When a Ga atom (neighbours O at 1.84, 1.86 and 1.96 Å; H at 1.57 Å; nearest metal In at 2.76 Å; 1.57 Å from the defect) at interstitial H (charge -1; as H on metal; nearest metals Ga at 1.6 Å, Ga at 2.5 Å, In at 2.7 Å, Ga at 3.2 Å and Ga at 3.8 Å) in InGaZnO4 (amorphous, low density, 5.24 g/cm³) is calculated with r2SCAN (remark: such values missed their lab check; a learned potential made the glass; usually not the lowest form at this charge), the ⁷¹Ga QCC (C_Q) is 25.8 MHz and the EFG asymmetry parameter η is 0.33.